ωB97M-V/SMD//B3LYP-D4 gives the first transition state in the aqueous cleavage of the Si-Si bond of SiH2(OH)-SiH2PH2 (a cluster model of phosphorus-doped silicon) by OH⁻ (3 further explicit waters, etchant at 1 mol/L, associative path; at this point: Si-O forms and 2 H transfers) a Si-Si WBO (bond to leaving group) of 0.93, a q<sub>IAO</sub>(central Si) of 0.88 e, an intrinsic atomic orbital (IAO) charge of the departing silicon of 0.33 e and a Si-O WBO (bond being formed) of 0.18.
hybrid DFT (HSE06) predicts that an O vacancy holding one H in amorphous InGaZnO4 of low density (4.75 g/cm³) (mean over sites) (remark: a learned potential made the glass; not checked against measurements; leaves out levels buried in the valence band, so may be too shallow; some of its traps are shallow in r2SCAN, and may ionise in a larger cell) has a filled KS defect level vs. CBM, q = -1 of -0.75 eV.